Calculated properties

| Compound | Symmetry | Case | Method | Remark | Ballistic conductance per width (Fermi level shifted by -0.2 eV) [G₀/nm] | Ballistic conductance per width (Fermi level shifted by -0.1 eV) [G₀/nm] | Ballistic conductance per width (Fermi level shifted by +0.1 eV) [G₀/nm] | Ballistic conductance per width (Fermi level shifted by +0.2 eV) [G₀/nm] |
|---|---|---|---|---|---|---|---|---|
| MoP | P-6m2 | free-standing 1.13 nm thick (11-20) film, 7 atomic layers, with 5.6 N atoms/nm² adsorbed in an ordered layer on the top face, 300 K, current along [1-100] | PBEsol on rescaled r2SCAN geometries | not checked against measurements; functionals differ widely on its moments | 4.20 | 4.44 | 4.60 | 3.84 |